Simulation summary

amorphous In-Ga-O with In:Ga = 1:5, Ga atom (bonded to 6 O at 1.91 to 2.20 Å), defect-free, quenched sample 2 by LAK on r2SCAN geometries (remark: such values missed their lab check; a learned potential made the glass) → C_Q(⁷¹Ga) 8.5 MHz